Calculated properties

[DFT-PBEsol] RbKAl2F8 (Cmmm): unit cell dimension a = 7.213 angstrom, unit-cell edge length b = 7.214 angstrom, c-axis lattice parameter = 6.247 angstrom, D_calc = 3.377 g cm⁻³, ⟨dNN⟩ = 1.986 angstrom
[rev-vdW-DF2] ReSTe (P-6m2): density of states within about 0.2 eV of the Fermi energy = 0.867 states/eV per atom
[DFT-PBEsol] SnBaO2Se (P4/mmm): D_calc = 6.377 g cm⁻³, ⟨dNN⟩ = 2.413 angstrom, unit cell dimension a = 4.290 angstrom, c-axis lattice parameter = 5.193 angstrom, average of the 2 shortest interatomic distances from the Se site = 2.596 angstrom
[DFT (LDA)] B2 ZnY (Pm-3m) (remark: without LO-TO splitting): highest Γ-point phonon frequency = 152 cm-1
[r2SCAN+SOC] Hf3C2 (P63/mmc) (remark: doubtful: it includes the strain energy of another functional's geometry): ΔHf = -0.9 eV per atom
[HSE06@PBE] B8 barium oxide: theoretical bandgap energy = 4.0 eV; vs measured: BaO (phase not stated): band gap = 3.8 eV (123 to 303 K)
[DFT-PBE] ordered In0.4Al0.6P0.2As0.8 (Cm): orientationally averaged effective hole mass (harmonic average) = 0.405 m_e
[PBE+D3(BJ)] BiSb3SeTe5 (R3m), +3% strain applied along the [1-100] axis: unit cell dimension a = 4.349 angstrom, c-axis lattice parameter = 58.46 angstrom, D_calc = 6.846 g cm⁻³, ⟨dNN⟩ = 3.012 angstrom, shortest bond length from Sb to its first coordination sphere = 2.843 angstrom, largest Sb–ligand distance in the first coordination shell = 3.194 angstrom